Calculated properties

crystal, case, method, remark, transition-state energy (relative to the separated reactants) [eV], activation barrier (from the adsorbed state) [eV], "shift of the transition-state energy by the inhibitor (inhibited less uninhibited surface, each at its best site) [eV]", reaction energy (from the separated reactants to the adsorbed products) [eV], reaction energy (from the separated reactants to the separated products) [eV]
amorphous SiO₂ with 4.1 OH/nm², "reaction O-H* + MoCl5 → O-MoCl4* + HCl at a full inhibitor layer of butyltrihydroxysilane (bound by Si(nBu)(OH)3 + H* → SiC4H11O2* + H2O; 2.8 per nm²), less one molecule per cell,, lateral cell area: 1.45 nm²", r²SCAN+rVV10, not checked against measurements; one patch of a glass that a learned potential made; the slab has a lower form, -0.16, 1.24, 0.25, -0.39, 0.10